Calculated properties

Calculations on the (001) Ca2BN2Cl surface (Pnma) (13.4 Å thin film) with GGA-PBEsol yield a conduction band minimum below the vacuum level of 2.75 eV.

Calculations on the (100) surface of ThZn4 (I4/mmm) (4.2 Å film) with GGA-PBEsol yield a specific surface energy of 1.37 J m⁻².